Calculations on ordered InSb$_{0.25}$As$_{0.75}$ (space group P$\bar{4}$3m, #215) with DFT (PBEsol) yield a ΔE$_{f}$ of -0.15 eV per atom.